DFT results

Formula & Symmetry & Case & Functional & Remark & Result \\
\hline
Y,Ge-codoped m-Hf$_{0.5}$Zr$_{0.5}$O$_{2}$ (P21/c), 12.5% Y and 6.25% Ge per cation site, compensating V_O on 3.12% of O sites & - & σ = 0, single SQS configuration, Hf$_{13}$Zr$_{13}$Y$_{4}$Ge$_{2}$O$_{62}$ & r2SCAN+rVV10 & - & effective coordination number of Y 6.3; mean bond length of Y 2.252 Å; effective coordination number of Hf 6.5; mean bond length of Hf 2.117 Å; effective coordination number of Zr 6.6; mean bond length of Zr 2.140 Å \\
CHCHCHCHC* + O* → CHCHCCHC* + OH* step on the (0001) surface of Co & - & - & rev-vdW-DF2 & not checked against measurements & reaction energy (each species adsorbed separately) 0.38 eV \\
amorphous Al2O3 with 7.2 OH per nm² & - & reaction O-H* + Ru(tmm)(CO)3 → O-Ru(CO)3(tmm·H)* (Ru(tmm)(CO)3 = tricarbonyl(trimethylenemethane)ruthenium) at a full inhibitor layer of acetic acid (bound by AcOH + OH* → C2H3O2* + H2O; 5.4 per nm²), less one molecule per cell,, 1.11 nm² cell & optB88-vdW//r2SCAN+rVV10 & not checked against measurements; one patch of a glass that a learned potential made; the reference layer relaxed to a lower form; the slab has a lower form & transition-state energy (relative to the separated reactants) 1.08 eV; activation barrier (from the adsorbed state) 1.85 eV; shift of the transition-state energy by the inhibitor (inhibited less uninhibited surface, each at its best site) 0.69 eV; reaction energy (from the separated reactants to the adsorbed products) 0.60 eV \\
the reaction CH2NC* → CH2* + CN* on Mo(110) & - & - & RPBE//rev-vdW-DF2 & not checked against measurements & reaction energy (each species adsorbed separately) -1.15 eV \\
short-circuited capacitor of tetragonal P4mm BaTiO$_{3}$(001) with Rh-terminated RhAl(001) electrodes & - & 16 cation planes thick, ending in TiO2 below and BaO above, CsCl-type RhAl strained to fit the film, abrupt single-domain model, polarized toward the top interface, reached by spontaneous reversal from the opposite polarity & LDA on r2SCAN+rVV10 geometries & the same calculation in HSE06 missed its lab check; the electrode is strained by up to 5.7%; a band edge may be pinned at the Fermi level & electron barrier (interface that the polarization points away from) 0.19 eV; electron barrier (interface that the polarization points toward) 0.33 eV; hole barrier (interface that the polarization points away from) 1.59 eV; hole barrier (interface that the polarization points toward) 1.45 eV \\
β-silicon nitride & - & Sb-for-Si substitution (Sb$_{\mathrm{Si}}$), charge 0, spin 1/2, about Cs symmetry, nucleus: Si with 4 N at 1.71 to 1.74 Å, 5.89 Å from the atom with the most spin, mean of 2 alike & r2SCAN on HSE06 geometries & this charge is never the stable one; the isotropic part lacks core polarization & isotropic ²⁹Si hyperfine coupling a -8.43 MHz; axial ²⁹Si hyperfine coupling b (A∥ = a + 2b) -0.54 MHz \\
bare (001) surface of C54-TiSi$_{2}$ & - & Cl atom (in Cl3Ti; bonded to Ti, and to Ti of the surface; one of 3 alike) of reacted TiCl4 (split into Cl3Ti (on Si and Ti) and Cl (on Ti)), adsorption density 0.64 nm⁻² & PBEsol ΔSCF on r2SCAN+rVV10 geometries & not checked against measurements; the thin slab distorts; the surface is metastable, as it has a lower form; other products may be lower & core-level Cl 2p3/2 binding-energy shift (relative to Cl bonded to Ti in gaseous TiCl4, after adding the adsorbate-free surface's work function) -2.89 eV \\
the Rh adatom on Al/Rh-terminated CsCl-type RhAl(211) & - & ideal cut & r2SCAN + transition-state theory with r2SCAN vibrations & this method missed its lab check on pure metals' adatoms; a lower path may exist; uses lower magnetic states in which it wasn't relaxed; this ideal face wouldn't be stable in equilibrium & log10 of the defect's own diffusion coefficient in cm²/s at 300 °C (across [01-1]) -20.6; log10 of the surface mass-transport diffusivity δD in cm³/s at 100 °C (across [01-1], stoichiometric crystal) -54.3; log10 of the surface mass-transport diffusivity δD in cm³/s at 300 °C (across [01-1], stoichiometric crystal) -38.1; log10 of the surface mass-transport diffusivity δD in cm³/s at 400 °C (across [01-1], stoichiometric crystal) -33.5 \\
reactant complex of the gas-phase protolysis WH2Cp2 + CH3OH → WH2(CH3O)Cp + CpH & - & calculated as a singlet & PBE0-D3(BJ)//ωB97X-D3(BJ) & not checked against measurements & enthalpy at 298 K relative to the separated reactants -30.4 kJ/mol \\
one Cd atom on free-standing monolayer 1H-TaS2 with one S vacancy in the upper face & - & - & RPBE on rev-vdW-DF2 geometries & not checked against measurements & barrier to pass through the sheet from where it lands (from above) 4.10 eV; barrier to pass through the sheet from where it lands (from below) 4.10 eV \\
amorphous In-Ga-Zn oxide (In:Ga:Zn = 2:1:1) & - & O atom (bonded to 1 In and 2 Ga; 2.64 Å from the defect) at interstitial H (charge -1; as a hydroxyl; nearest metals Ga at 2.5 Å, Ga at 2.6 Å, In at 2.7 Å, In at 2.7 Å and In at 2.8 Å) & DFT-r2SCAN & not checked against measurements; a learned potential made the glass; metals trap two of the electrons, and in HSE06 such forms are almost never as stable as charge +1; includes a lasting rearrangement of the glass; without the cell's charged background, about 0.2 eV higher per unit of positive charge; with the core hole its sign may differ & initial-state O 1s binding-energy shift (relative to its element's mean in the defect-free film) -0.16 eV; initial-state O 1s binding-energy shift (relative to the same atom without the defect) -0.15 eV \\
gaseous MoCl(OEt)⁻ & - & sextet, anion of: chloro(ethoxo)molybdenum & ωB97X-D3(BJ) & - & Mo-Cl distance 2.463 Å; Mo-O distance 2.059 Å; Cl-Mo-O angle 173 degrees \\
adsorbed HCl on clean GaP(110) & - & coverage 0.80 per nm², reacted: split into Cl (on Ga) and H (on P), 1 Cl-H bond opened & HSE06-D3//r2SCAN+rVV10 & the same calculation in r2SCAN+rVV10 missed its lab check; other products may be lower & reactive adsorption energy from the gas (negative if exothermic) -1.42 eV \\
GaN (wurtzite), Y content 33.3% of cation sites & - & (0001) film, -1% biaxial strain, one Ga$_{32}$Y$_{16}$N$_{48}$ SQS & DFT-r2SCAN & the same calculation in r2SCAN+rVV10 missed its lab check & optical permittivity perpendicular to c 5.96; optical permittivity along c 6.03 \\
pristine Pt(111) & - & ordered monolayer of the thiol C12H26S (R-SH → RS* + ½ H2, R = dodecyl), coverage 5 molecules nm⁻², 1 per surface cell & BEEF-vdW on rev-vdW-DF2 geometries & this kind of calculation missed its lab check; such changes were mostly too negative & change in work function on coating -2.18 eV \\
gaseous WCl3 & - & name: tungsten trichloride & binary-encounter-Bethe (BEB) theory on Hartree-Fock orbitals with an ωB97M-V threshold & not checked against measurements; Hartree-Fock's electronic state may differ from DFT's & electron-impact ionization rate coefficient (Maxwellian electrons, kT = 2 eV) 3.8e-16 m³/s; electron-impact ionization rate coefficient (Maxwellian electrons, kT = 3 eV) 2.9e-15 m³/s; electron-impact ionization rate coefficient (Maxwellian electrons, kT = 5 eV) 1.9e-14 m³/s; electron-impact ionization rate coefficient (Maxwellian electrons, kT = 10 eV) 9.7e-14 m³/s \\
a-InZnO (In:Zn = 1:3) & - & O atom (bonded to 4 Zn; 3.06 Å from the defect) at an O vacancy holding one H (charge +1; as H on metal; the missing O was bonded to 4 Zn; nearest metals Zn at 1.7 Å, Zn at 2.0 Å, Zn at 2.4 Å, Zn at 2.6 Å and Zn at 3.4 Å) & HSE06 on r2SCAN geometries & such values missed their lab check; a learned potential made the glass; includes a lasting rearrangement of the glass & quadrupole coupling C_Q of ¹⁷O -2.20 MHz \\
m-zirconium dioxide & - & H-N pair (H$_{\mathrm{i}}$–N$_{\mathrm{O}}$), charge -1, spin 1/2, on the O site with 3 Zr at a mean 2.09 Å, about C1 symmetry, nucleus: Zr with 7 O at 2.03 to 2.30 Å, 3.97 Å from the atom with the most spin & r2SCAN on HSE06 geometries & hardly checked against measurements for such a metal; this charge is never the stable one; much of the isotropic part may be the PAW potential's error; the isotropic part is numerically unsure by about 3 MHz; the orbital term is left out, and may be large; the isotropic part lacks core polarization; in a test radical the isotropic part was over 25% off the all-electron value & isotropic ⁹¹Zr hyperfine coupling a 5.61 MHz \\
rhombohedral molybdenum disulphide & - & Fe-for-Mo substitution (Fe$_{\mathrm{Mo}}$) & DFT-HSE06 & this method missed its lab check & highest stable charge 0.00 e \\
polar orthorhombic (Pca21) ZrO$_{2}$ with Ba on 3.12% of the cation sites and compensating vacancies on 1.56% of the O sites & - & (001) film, 0% biaxial strain, one Zr$_{31}$BaO$_{63}$ SQS & r2SCAN+rVV10 & - & effective coordination number of Ba 7.0; mean bond length of Ba 2.600 Å; effective coordination number of Zr 6.6; mean bond length of Zr 2.144 Å; effective coordination number of O 3.3; mean bond length of O 2.143 Å \\
amorphous SiO2 with 4.1 OH per nm² & - & reaction O-H* + Ru(EtCp)2 → O-Ru(EtCp)* + EtCpH (Ru(EtCp)2 = bis(ethylcyclopentadienyl)ruthenium) at a full inhibitor layer of (3-aminopropyl)triethoxysilane (bound by APTES + H* → SiC7H18NO2* + C2H6O; 1.4 per nm²), 1.45 nm² cell, gas at 10 Pa & transition-state theory on r2SCAN+rVV10 & not checked against measurements; one patch of a glass that a learned potential made; the separated products may be too high; the slab has a lower form; with estimated vibrations & Arrhenius activation energy of desorption of the gaseous product (250 °C) 0.57 eV; log10 of the prefactor of desorption of the gaseous product in s⁻¹ (250 °C) 17.7; log10 of the rate constant of desorption of the gaseous product in s⁻¹ (250 °C) 12.2 \\
amorphous HfO2 with 6.7 OH per nm² & - & surface Hf atom (bonded to 6 O, and to N of the adsorbate; 1.4 Å below the adsorbate-free surface's top heavy atom) beside intact adsorbed HfCp(NMe2)3, coverage 0.84 per nm² & HSE06 ΔSCF on r2SCAN+rVV10 geometries & its lab check passed, but had no case like this; one small patch, and a learned potential made the glass; its calibration, in a metal, may not carry over; at best metastable, as a reacted form is lower; a bond of the surface opens; less sure for a transition metal in a compound & core-level Hf 4f7/2 binding energy (from the vacuum level of the adsorbate-free surface, calibrated to one measured line) 21.07 eV \\
bare Cu(110) surface & - & recoil ejection of Cu from the surface, outward impulse perpendicular to the surface on the uppermost Cu atom with 7 Cu–Cu bonds to the slab, recoil energy 4.723 eV, 0 K cell of area 0.72 nm², single simulation & r2SCAN molecular dynamics & - & gain in potential energy (at 154.33 fs) 4.23 eV \\
single gas-phase pair of neutral Na and Zn atoms & - & lowest electronic state found, classical scattering, repulsive part of the potential, vs. center-of-mass energy & scalar-relativistic ωB97M-V & not checked against measurements & momentum-transfer cross section (at 100 eV) 2.80 Å²; momentum-transfer cross section (at 300 eV) 1.64 Å²; momentum-transfer cross section (at 1000 eV) 0.774 Å²; momentum-transfer cross section (at 3000 eV) 0.354 Å² \\
4H-silicon carbide & P6$_{3}$mc, hexagonal & vacancy-N pair (V$_{\mathrm{Si}}$–N$_{\mathrm{C}}$), 4H polytype, charge -3, on the Si site with 4 C at 1.88 to 1.89 Å and the C site with 4 Si at 1.88 to 1.90 Å, atom: Si with 1 N at 1.76 Å and 3 C at 1.88 to 1.90 Å, 1.8 Å from the defect & HSE06 ΔSCF on r2SCAN geometries & such values missed their lab check; the frozen core may make Si's shifts 10 to 20% too large & core-level Si 2p binding-energy shift (relative to the same site in the perfect crystal) -0.67 eV; core-level Si 2p binding-energy shift (relative to the mean over Si's sites in the perfect crystal) -0.65 eV \\
reaction IrOF$_{2}$(g) + e⁻ → IrF$_{2}$⁺(g) + O⁻(g) + e⁻ & - & - & PBE0-D3(BJ)//ωB97X-D3(BJ) & not checked against measurements & thermochemical threshold energy at 0 K 13.20 eV \\
Li-Ti co-doped wurtzite GaN with 12.5% Li and 25% Ti on the cation sites & - & σ = 0, single SQS configuration, Ga$_{30}$Ti$_{12}$Li$_{6}$N$_{48}$ & r2SCAN+rVV10 & - & effective coordination number of Ga 3.9; mean bond length of Ga 1.944 Å; effective coordination number of Li 3.8; mean bond length of Li 2.052 Å; effective coordination number of Ti 3.9; mean bond length of Ti 1.923 Å \\
InGaZnO$_{4}$ (amorphous, low density, 5.53 g/cm³) & - & O atom (neighbours Ga at 1.91 Å (which has 4 O), Zn at 1.91 Å (4 O), In at 2.05 Å (3 O); 2.42 Å from the defect) at an O vacancy holding one H (charge 0; as H on metal; the missing O was bonded to 3 In and 1 Ga; nearest metals Ga at 1.9 Å, In at 2.3 Å, In at 2.5 Å, In at 2.8 Å and In at 2.9 Å) & HSE06 on r2SCAN geometries & a learned potential made the glass; this form is never the stable one in HSE06 & net s spin on the atom (in its PAW sphere) 0.004 electrons; net p spin on the atom (in its PAW sphere) 0.070 electrons \\
bare RuO2(110) & - & - & r2SCAN+rVV10 & the slab's magnetism may be an artefact & work function 5.67 eV \\
splitting of chemisorbed SiHI$_{2}$ into adsorbed SiI$_{2}$ and a hydrogen adatom on Si-terminated CoSi$_{2}$(111) & - & - & harmonic transition-state theory on rev-vdW-DF2 & this method missed its lab check on barriers & log10 of the forward rate constant in s⁻¹ (200 °C) 9.7; log10 of the forward rate constant in s⁻¹ (300 °C) 10.3; log10 of the forward rate constant in s⁻¹ (400 °C) 10.7; log10 of the backward rate constant in s⁻¹ (300 °C, per site at unit coverages) 8.3 \\
a 4-layer stack of InSe in AbbA BaaB AccA CaaC stacking & - & sites lettered from the bottom, anions in capitals & rev-vdW-DF2 with spin-orbit coupling & not checked against measurements & share of the conduction band minimum on layer 1 from the bottom 22 %; share of the conduction band minimum on layer 2 from the bottom 26 %; share of the conduction band minimum on layer 3 from the bottom 28 %; share of the conduction band minimum on layer 4 from the bottom 24 % \\
single gas-phase pair of neutral S and Pb atoms & - & lowest electronic state found, relative to the separated-atom limit & scalar-relativistic Hartree-Fock & not checked against measurements & interaction energy (0.7 Å apart) 651.4 eV; interaction energy (0.8 Å apart) 396.4 eV; interaction energy (0.9 Å apart) 246.8 eV \\